Computed values

r²SCAN run on NbMoN₂ [P6̄m2], neutral antisite molybdenum on the niobium sublattice (MoNb), periodic cell with 48 atoms finished: density of states within about 0.4 eV of the Fermi level = 0.557 states/eV per atom
HSE06@PBE run on NaLiCl₂ [R3̄m], (112̄0) surface plane, film thickness 9.4 Å finished: calculated smallest direct gap = 5.919 eV
GGA-PBE run on Nb, (001) film, about 12 Å thick, with Mo for the outermost Nb finished: mean distance to the nearest neighbour = 2.746 Å, height between the outermost atoms = 9.299 Å, distance from a replaced site to the nearest atom of the rest of the film = 2.675 Å
GGA-PBE run on NiCo₂S₄ [I4₁/amd], lead incorporated on the cobalt sublattice (PbCo), sublattice concentration 1/8 finished: lattice constant a = 6.753 Å, lattice constant c = 9.500 Å, mean distance from the doped site to its 6 nearest neighbours = 2.619 Å, change in volume per atom = 6.200 %